First-principles data

r2SCAN+rVV10 run on restructured amorphous Al2O3 surface bearing OH groups following uptake of 3.6 HF per nm², lateral cell area of 1.11 nm² (remark: a rebuilt layer, which a real surface needn't reach; from a provisional projection; one patch of a glass that a learned potential made) finished: mean ICOHP of the intact back bonds to Al before the modification (surface O bonded to 1 H of the added atoms) = -5.53 eV, mean ICOHP of the intact back bonds to Al after the modification (surface O bonded to 1 H of the added atoms) = -5.73 eV